At the PBEsol level, Rb2PuO2Cl4 in C2/m (+1.6% biaxial strain in the (001) plane) shows a longest Pu–X distance (X = first-shell neighbor) of 1.748 Å and an out-of-plane strain ε_⊥ for the (001) orientation of -1.216 %.